Computed values

crystal  space group  method  result
Ba4As2Se  #227  r²SCAN+rVV10  energy separation ΔE to the next valence band 0.00 eV
Ba3MnMo2O9  #5  r²SCAN+U  effective valence band density of states (300 K) 2e+20 per cm³; separation of the two highest valence bands in the VBM spin channel 0.04 eV; energy distance to the opposite-spin VBM 0.48 eV
Zr6RhSn  #200  DFT (r2SCAN)  Fermi-level DOS including spin-orbit effects 1.20 per eV per atom
Hf2ON2  #1  DFT (r2SCAN)  formation energy relative to the convex hull 13 meV per atom; crystal binding energy relative to isolated atoms 7.49 eV per atom; density 10.5 g cm⁻³; heat of formation with spin-orbit effects included -2.453 eV per atom